| Compound | Space group | Functional | Result |
|---|---|---|---|
| Fe-Co-Al compound Fe₃Co₄Al | P4/mmm, tetragonal | DFT (r2SCAN) | PDOS(E_F) of iron 3d orbitals per eV per atom of Fe 0.10; PDOS(E_F) of cobalt 3d orbitals per eV per atom of Co 0.094; PDOS(E_F) of aluminum 3p orbitals per eV per atom of Al 0.20 |
| KAu | Pm-3m | DFT (r2SCAN) | PDOS(E_F) of gold 5d orbitals per eV per atom of Au 0.00 |
| lanthanum platinum germanide La₂PtGe₂ | C2/m, monoclinic | DFT (r2SCAN) | PDOS(E_F) of lanthanum 5d orbitals per eV per atom of La 0.56; PDOS(E_F) of lanthanum 4f orbitals per eV per atom of La 0.055; PDOS(E_F) of platinum 5d orbitals per eV per atom of Pt 0.14; PDOS(E_F) of germanium 4s orbitals per eV per atom of Ge 0.015; PDOS(E_F) of germanium 4p orbitals per eV per atom of Ge 0.16 |
| lanthanum titanium oxide La₅Ti₂O₁₂ | C2/m, monoclinic | DFT (r2SCAN) | PDOS(E_F) of lanthanum 5d orbitals per eV per atom of La 0.032; PDOS(E_F) of lanthanum 4f orbitals per eV per atom of La 0.043; PDOS(E_F) of titanium 3d orbitals per eV per atom of Ti 0.018; PDOS(E_F) of oxygen 2p orbitals per eV per atom of O 0.60 |